1. ordered Hg0.25Zn0.75S (Pm, monoclinic), under an applied pressure of 1.5 GPa: DFT-PBEsol (remark: without LO-TO splitting) top zone-centre optical mode 350 1/cm